DFT results

r2SCAN gives Hf₂ZnGa [P4/mmm, no. 123] an unscreened Drude plasma frequency ħω_p of 4.19 eV, an unscreened plasma energy (minimum over polarisation directions) of 3.27 eV, an energy of the lowest-lying plasmon of 16.57 eV, a total solar absorptance of an opaque surface of 43 %, a VLT (10 nm film) of 25 % and a bandwidth of hyperbolic dispersion of 0.00 eV.
r2SCAN+rVV10 gives Ni₃CoTe₈ [C2/m, no. 12] an unscreened Drude plasma frequency ħω_p of 3.67 eV, an unscreened plasma energy (minimum over polarisation directions) of 3.17 eV, an energy of the lowest-lying plasmon of 18.46 eV, a localised surface plasmon Q factor (−ε1/ε2) for 633 nm light of 0.33, a total solar absorptance of an opaque surface of 38 % and a VLT (10 nm film) of 25 %.
r2SCAN predicts that Ba₂AlGe₂ [Ibam, no. 72] has an unscreened Drude plasma frequency ħω_p of 2.72 eV, an unscreened plasma energy (minimum over polarisation directions) of 1.39 eV, an energy of the lowest-lying plasmon of 9.31 eV, a total solar absorptance of an opaque surface of 60 %, a VLT (10 nm film) of 38 % and a bandwidth of hyperbolic dispersion of 0.19 eV.
r2SCAN predicts that CaCuGe3 [I4mm] has an unscreened Drude plasma frequency ħω_p of 5.52 eV, an unscreened plasma energy (minimum over polarisation directions) of 2.45 eV, an energy of the lowest-lying plasmon of 15.07 eV, a localised surface plasmon Q factor (−ε1/ε2) for 633 nm light of 0.09, a total solar absorptance of an opaque surface of 38 % and a VLT (10 nm film) of 21 %.
r2SCAN+rVV10 predicts that RbHgSnTe₃ [Cmcm, no. 63] has an unscreened Drude plasma frequency ħω_p of 2.17 eV, an unscreened plasma energy (minimum over polarisation directions) of 1.40 eV, an energy of the lowest-lying plasmon of 12.41 eV, an interband transition threshold of 0.55 eV, a total solar absorptance of an opaque surface of 67 % and a VLT (10 nm film) of 41 %.
r2SCAN gives Co₂TiIn [Fm-3m, no. 225] an unscreened Drude plasma frequency ħω_p of 3.63 eV, an energy of the lowest-lying plasmon of 14.29 eV, a total solar absorptance of an opaque surface of 48 %, a VLT (10 nm film) of 19 % and a mean imaginary dielectric constant ε₂ due to interband transitions at wavelengths of 800 to 2500 nm of 17.
r2SCAN gives Ca₄GaSn₃ [Pmm2, no. 25] an unscreened Drude plasma frequency ħω_p of 2.38 eV, an unscreened plasma energy (minimum over polarisation directions) of 0.95 eV, an energy of the lowest-lying plasmon of 12.17 eV, a total solar absorptance of an opaque surface of 56 %, a VLT (10 nm film) of 25 % and a bandwidth of hyperbolic dispersion of 0.60 eV.
r2SCAN gives Y₃Au₄Ge₂Si₂ [Immm, no. 71] an unscreened Drude plasma frequency ħω_p of 2.89 eV, an unscreened plasma energy (minimum over polarisation directions) of 2.13 eV, an energy of the lowest-lying plasmon of 14.80 eV, a total solar absorptance of an opaque surface of 49 %, a VLT (10 nm film) of 22 % and a bandwidth of hyperbolic dispersion of 0.00 eV.
r2SCAN predicts that VCrCoGa [F-43m, no. 216] has an unscreened Drude plasma frequency ħω_p of 2.84 eV, an energy of the lowest-lying plasmon of 16.59 eV, a total solar absorptance of an opaque surface of 47 %, a VLT (10 nm film) of 13 % and a mean imaginary dielectric constant ε₂ due to interband transitions at wavelengths of 800 to 2500 nm of 20.
r2SCAN predicts that Co₂PtS₄ [Fd-3m, no. 227] has an unscreened Drude plasma frequency ħω_p of 3.32 eV, a total solar absorptance of an opaque surface of 50 %, a VLT (10 nm film) of 24 % and a mean imaginary dielectric constant ε₂ due to interband transitions at wavelengths of 800 to 2500 nm of 14.
r2SCAN predicts that YTi₂Ge₂ [I4/mmm, no. 139] has an unscreened Drude plasma frequency ħω_p of 3.09 eV, an unscreened plasma energy (minimum over polarisation directions) of 2.56 eV, an energy of the lowest-lying plasmon of 16.38 eV, a total solar absorptance of an opaque surface of 52 %, a VLT (10 nm film) of 25 % and a bandwidth of hyperbolic dispersion of 0.00 eV.
r2SCAN predicts that Zr₂CrPd [P4/mmm, no. 123] has an unscreened Drude plasma frequency ħω_p of 4.67 eV, an energy of the lowest-lying plasmon of 12.81 eV, a localised surface plasmon Q factor (−ε1/ε2) for 633 nm light of 0.02, a total solar absorptance of an opaque surface of 41 %, a VLT (10 nm film) of 22 % and a bandwidth of hyperbolic dispersion of 0.00 eV.
r2SCAN gives MgZr6Rh5 [Immm] an unscreened Drude plasma frequency ħω_p of 3.22 eV, an unscreened plasma energy (minimum over polarisation directions) of 2.83 eV, an energy of the lowest-lying plasmon of 12.70 eV, a localised surface plasmon Q factor (−ε1/ε2) for 633 nm light of 0.20, a total solar absorptance of an opaque surface of 40 % and a VLT (10 nm film) of 32 %.
r2SCAN predicts that YAgAl4Ge2 [R-3m] has an unscreened Drude plasma frequency ħω_p of 3.98 eV, an unscreened plasma energy (minimum over polarisation directions) of 2.01 eV, an energy of the lowest-lying plasmon of 15.07 eV, a total solar absorptance of an opaque surface of 49 %, a VLT (10 nm film) of 17 % and a bandwidth of hyperbolic dispersion of 0.23 eV.
r2SCAN predicts that Cu₃Au₂Si [Cm, no. 8] has an unscreened Drude plasma frequency ħω_p of 6.57 eV, an unscreened plasma energy (minimum over polarisation directions) of 5.93 eV, an energy of the lowest-lying plasmon of 12.71 eV, a localised surface plasmon Q factor (−ε1/ε2) for 633 nm light of 0.77, a total solar absorptance of an opaque surface of 30 % and a VLT (10 nm film) of 28 %.
r2SCAN gives Sr₃Au₄Si₄ [Immm, no. 71] an unscreened Drude plasma frequency ħω_p of 4.05 eV, an unscreened plasma energy (minimum over polarisation directions) of 3.55 eV, an energy of the lowest-lying plasmon of 13.03 eV, a localised surface plasmon Q factor (−ε1/ε2) for 633 nm light of 0.02, a total solar absorptance of an opaque surface of 44 % and a VLT (10 nm film) of 38 %.
r2SCAN gives BaIr4Si4 [I4/m] an unscreened Drude plasma frequency ħω_p of 3.11 eV, an unscreened plasma energy (minimum over polarisation directions) of 1.73 eV, an energy of the lowest-lying plasmon of 14.17 eV, a total solar absorptance of an opaque surface of 49 %, a VLT (10 nm film) of 27 % and a bandwidth of hyperbolic dispersion of 0.03 eV.
r2SCAN predicts that Y₅Si₃C [P6₃/mcm, no. 193] has an unscreened Drude plasma frequency ħω_p of 1.95 eV, an unscreened plasma energy (minimum over polarisation directions) of 1.15 eV, an energy of the lowest-lying plasmon of 14.55 eV, a total solar absorptance of an opaque surface of 53 %, a VLT (10 nm film) of 28 % and a bandwidth of hyperbolic dispersion of 0.00 eV.
r2SCAN predicts that Gd [Cmme, no. 67] has an unscreened Drude plasma frequency ħω_p of 2.48 eV, an unscreened plasma energy (minimum over polarisation directions) of 1.72 eV, an energy of the lowest-lying plasmon of 11.99 eV, a localised surface plasmon Q factor (−ε1/ε2) for 633 nm light of 0.31, a total solar absorptance of an opaque surface of 43 % and a VLT (10 nm film) of 34 %.
r2SCAN predicts that ScZn12 [I4/mmm] has an unscreened Drude plasma frequency ħω_p of 5.78 eV, an unscreened plasma energy (minimum over polarisation directions) of 5.05 eV, an energy of the lowest-lying plasmon of 12.37 eV, a total solar absorptance of an opaque surface of 33 %, a VLT (10 nm film) of 10 % and a bandwidth of hyperbolic dispersion of 0.00 eV.
r2SCAN predicts that La₂Cu₇Zn₂Al [P2/m, no. 10] has an unscreened Drude plasma frequency ħω_p of 4.33 eV, an unscreened plasma energy (minimum over polarisation directions) of 3.62 eV, an energy of the lowest-lying plasmon of 12.44 eV, a localised surface plasmon Q factor (−ε1/ε2) for 633 nm light of 1.1, a total solar absorptance of an opaque surface of 32 % and a VLT (10 nm film) of 40 %.
r2SCAN predicts that La₂Pd₃InSi₄ [P-4m2, no. 115] has an unscreened Drude plasma frequency ħω_p of 4.33 eV, an unscreened plasma energy (minimum over polarisation directions) of 2.37 eV, an energy of the lowest-lying plasmon of 14.47 eV, a total solar absorptance of an opaque surface of 46 %, a VLT (10 nm film) of 26 % and a bandwidth of hyperbolic dispersion of 0.00 eV.
r2SCAN gives Zr₂Bi [Cmcm, no. 63] an unscreened Drude plasma frequency ħω_p of 3.07 eV, an unscreened plasma energy (minimum over polarisation directions) of 2.99 eV, an energy of the lowest-lying plasmon of 16.85 eV, a total solar absorptance of an opaque surface of 46 %, a VLT (10 nm film) of 25 % and a bandwidth of hyperbolic dispersion of 0.00 eV.
r2SCAN predicts that Y3MgIn2 [Cmmm] has an unscreened Drude plasma frequency ħω_p of 3.03 eV, an unscreened plasma energy (minimum over polarisation directions) of 2.22 eV, an energy of the lowest-lying plasmon of 12.25 eV, a localised surface plasmon Q factor (−ε1/ε2) for 633 nm light of 0.06, a total solar absorptance of an opaque surface of 44 % and a VLT (10 nm film) of 20 %.
r2SCAN gives HfTa₅Mn₆ [Cmmm, no. 65] an unscreened Drude plasma frequency ħω_p of 4.71 eV, an unscreened plasma energy (minimum over polarisation directions) of 4.53 eV, an energy of the lowest-lying plasmon of 22.01 eV, a total solar absorptance of an opaque surface of 44 %, a VLT (10 nm film) of 11 % and a bandwidth of hyperbolic dispersion of 0.00 eV.
r2SCAN+rVV10 gives Y₂IrTe [R3m, no. 160] an unscreened Drude plasma frequency ħω_p of 3.27 eV, an unscreened plasma energy (minimum over polarisation directions) of 3.08 eV, an energy of the lowest-lying plasmon of 0.71 eV, an interband transition threshold of 0.75 eV, a width Δ(ħω) of the transparency band above the plasmon of 0.04 eV and a total solar absorptance of an opaque surface of 59 %.
r2SCAN gives SrCa₂Si₆ [C2/m, no. 12] an unscreened Drude plasma frequency ħω_p of 2.91 eV, an unscreened plasma energy (minimum over polarisation directions) of 2.33 eV, an energy of the lowest-lying plasmon of 14.10 eV, a total solar absorptance of an opaque surface of 60 %, a VLT (10 nm film) of 28 % and a bandwidth of hyperbolic dispersion of 0.00 eV.
r2SCAN predicts that Mg₂PdSi [P6₃/mmc, no. 194] has an unscreened Drude plasma frequency ħω_p of 5.02 eV, an unscreened plasma energy (minimum over polarisation directions) of 3.01 eV, an energy of the lowest-lying plasmon of 14.95 eV, a total solar absorptance of an opaque surface of 46 %, a VLT (10 nm film) of 25 % and a bandwidth of hyperbolic dispersion of 0.23 eV.
r2SCAN gives La₃Ir₇Ga₂ [R-3m, no. 166] an unscreened Drude plasma frequency ħω_p of 2.08 eV, an energy of the lowest-lying plasmon of 12.96 eV, a localised surface plasmon Q factor (−ε1/ε2) for 633 nm light of 0.25, a total solar absorptance of an opaque surface of 37 %, a VLT (10 nm film) of 18 % and a bandwidth of hyperbolic dispersion of 0.00 eV.
r2SCAN predicts that Nb₂WMn [Fm-3m, no. 225] has an unscreened Drude plasma frequency ħω_p of 5.04 eV, an energy of the lowest-lying plasmon of 22.10 eV, a localised surface plasmon Q factor (−ε1/ε2) for 633 nm light of 0.30, a total solar absorptance of an opaque surface of 34 %, a VLT (10 nm film) of 15 % and a mean imaginary dielectric constant ε₂ due to interband transitions at wavelengths of 800 to 2500 nm of 60.
r2SCAN predicts that Sr₂Pd₄GaGe₃ [P-4m2, no. 115] has an unscreened Drude plasma frequency ħω_p of 4.84 eV, an unscreened plasma energy (minimum over polarisation directions) of 3.64 eV, an energy of the lowest-lying plasmon of 12.83 eV, a localised surface plasmon Q factor (−ε1/ε2) for 633 nm light of 1.2, a total solar absorptance of an opaque surface of 31 % and a VLT (10 nm film) of 42 %.
r2SCAN+rVV10 predicts that La3Sc2Se7 [C2/m] has an unscreened Drude plasma frequency ħω_p of 1.77 eV, an unscreened plasma energy (minimum over polarisation directions) of 0.67 eV, an energy of the lowest-lying plasmon of 16.02 eV, an interband transition threshold of 0.69 eV, a total solar absorptance of an opaque surface of 75 % and a VLT (10 nm film) of 77 %.